Q: What does r²SCAN-D4//ωB97X-D3(BJ) give for the gas-phase ion-pair formation e⁻ + SiF3(acac) → SiF2(acac)⁺ + F⁻ + e⁻ (acac: acetylacetonato) (remark: not checked against measurements)?
A: The thermodynamic threshold energy at 0 K is 8.01 eV.